Computed values

According to HSE, a neutral osmium monovacancy (V_{Os}) in ThOsSi3 [I4mm, No. 107] (25-atom supercell) has a density of states N(E) averaged over approximately E_F ± 0.4 eV of 0.304 states/eV per atom. At the r²SCAN level, Mg substituting for Zn (6-fold site) in Ti3Zn3N [Fd-3m] (1 in 12) shows a density of states N(E) averaged over approximately E_F ± 0.4 eV of 0.694 states/eV per atom.